Calculated properties

compound	case	method	remark	⁷¹Ga quadrupolar coupling constant C_Q [MHz]
amorphous phase of InGaZnO$_{4}$ (3 K/ps quench)	Ga atom (bonded to 4 O; 3.90 Å from the defect) at interstitial H (charge -1; as a hydroxyl; nearest metals Ga at 2.5 Å, Zn at 2.5 Å, In at 2.6 Å, In at 2.6 Å and Zn at 3.3 Å)	LAK on r²SCAN geometries	such values missed their lab check; a learned potential made the glass; it may ionize in a larger cell; metals trap two of the electrons, and in HSE06 such forms are almost never as stable as charge +1	18.1